{"formula": "GaAlTe3", "sg": "Cc", "case": "(010) surface, 6.3 Å film", "xc": "HLE17", "ionization potential [eV]": 6.33}
{"formula": "In3Ga2AsSb4", "sg": "Imm2", "case": "(100) surface, 8.9 Å film", "xc": "LDA", "ionization potential [eV]": 4.74}
{"formula": "RbScO2", "sg": "#122", "case": "(110) surface, 10.5 Å film", "xc": "HISS", "ionization potential [eV]": 5.72}
{"formula": "Ba4PbAt4", "case": "film, in (001) orientation,, about 11 Å thick (on the ordered crystal's own axes), with I for the outermost At", "xc": "PBEsol", "ionization potential [eV]": 3.18}
{"formula": "SrMgSn", "sg": "#62", "case": "(001) surface, 8.7 Å film", "xc": "HSE06", "ionization potential [eV]": 2.60}
{"formula": "GaAlSe3", "sg": "#36", "case": "atomically thin sheet, 1 layer", "xc": "HSE06+D3", "ionization potential [eV]": 6.74}
{"formula": "Mo3Re2S7Te3", "sg": "#8", "case": "atomically thin sheet, 1 layer", "xc": "r2SCAN", "remark": "doubtful", "ionization potential [eV]": 5.22}
{"formula": "RhGaSe3", "sg": "#11", "case": "atomically thin sheet, 3 layers", "xc": "TASK", "ionization potential [eV]": 5.63}
{"formula": "CsIF6 (cesium hexafluoroiodate(V))", "sg": "#148", "case": "(11-20) surface, 16.2 Å film", "xc": "r2SCAN", "ionization potential [eV]": 7.66}
{"formula": "ScGeSe", "sg": "#129", "case": "(100) surface, 7.3 Å film", "xc": "HSE06", "ionization potential [eV]": 5.33}
{"formula": "Cs2OsO2F4", "sg": "#12", "case": "(010) surface, 6.3 Å film", "xc": "PBEsol", "ionization potential [eV]": 4.62}
{"formula": "TeAsI", "sg": "#11", "case": "atomically thin sheet, 2 layers", "xc": "LDA", "ionization potential [eV]": 5.46}
{"formula": "Ga2Te5", "sg": "Cmc21", "case": "sheet, 2 layers", "xc": "HLE16", "remark": "doubtful", "ionization potential [eV]": 6.07}
{"formula": "RbNaPb2As2", "sg": "#156", "case": "(11-20) surface, 8.5 Å film", "xc": "HISS", "ionization potential [eV]": 3.62}
{"formula": "Ga2AlBAs4", "sg": "#8", "case": "(010) surface, 5.7 Å film", "xc": "LDA", "ionization potential [eV]": 5.21}
{"formula": "CaGeSeO6", "sg": "#149", "case": "(11-20) surface, 9.8 Å film", "xc": "PBEsol", "ionization potential [eV]": 7.26}
{"formula": "Sr2SiO4 (distrontium silicate)", "sg": "#70", "case": "(010) surface, 5.1 Å film", "xc": "vdW-DF-cx", "ionization potential [eV]": 4.72}
{"formula": "CuInS2 (copper indium disulfide)", "sg": "#33", "case": "(010) surface, 11.6 Å film", "xc": "HISS", "ionization potential [eV]": 6.30, "measured": "CuInS2 (I-42d): ionisation energy 5.05 eV"}
{"formula": "Sr2ZnPAs", "sg": "Cmc21", "case": "(110) surface, 4.1 Å film", "xc": "HSE06", "ionization potential [eV]": 3.51}
{"formula": "MgZn5O6", "sg": "C2/m", "case": "(100) surface, 19.1 Å film", "xc": "LDA", "ionization potential [eV]": 5.48}
{"formula": "InSbS3", "sg": "#12", "case": "atomically thin sheet, 2 layers", "xc": "HISS", "ionization potential [eV]": 6.48}
{"formula": "TeAsCl", "case": "atomically thin sheet", "xc": "WC", "remark": "doubtful", "ionization potential [eV]": 6.76}
{"formula": "Hg2SeTe", "sg": "#115", "case": "(100) surface, 6.7 Å film", "xc": "HISS+SOC", "ionization potential [eV]": 5.57}
{"formula": "Tl2MnSiSe4", "sg": "I-42m", "case": "(100) surface, 4.0 Å film", "xc": "HISS", "remark": "not the ground state", "ionization potential [eV]": 6.03}
{"formula": "BaCdO2", "sg": "#62", "case": "(001) surface, 17.9 Å film", "xc": "r2SCAN", "ionization potential [eV]": 5.38}
{"formula": "YbBr2 (ytterbium dibromide)", "sg": "#61", "case": "(010) surface, 13.5 Å film", "xc": "HLE17", "remark": "doubtful: the pseudopotential, basis or grid may have caused an error; 4f levels left out", "ionization potential [eV]": 9.15}
{"formula": "PbGe2F6", "sg": "C2/m", "case": "(010) surface, 10.4 Å film", "xc": "LDA", "ionization potential [eV]": 6.20}
{"formula": "Pb3SnS4", "sg": "#11", "case": "(010) surface, 8.3 Å film", "xc": "HSEsol", "ionization potential [eV]": 5.09}
{"formula": "WMoS2Se2", "sg": "#12", "case": "atomically thin sheet, 2 layers", "xc": "HSEsol", "ionization potential [eV]": 6.28}
{"formula": "AgInSeTe", "sg": "Cc", "case": "(010) surface, 13.3 Å film", "xc": "PBEsol", "ionization potential [eV]": 5.31}
{"formula": "K2OsBr6 (potassium hexabromoosmate(IV))", "sg": "#12", "case": "(110) surface, 11.7 Å film", "xc": "r2SCAN", "ionization potential [eV]": 5.46}
{"formula": "CaAg2SiSe4", "sg": "#23", "case": "(100) surface, 14.1 Å film", "xc": "PBEsol", "ionization potential [eV]": 5.20}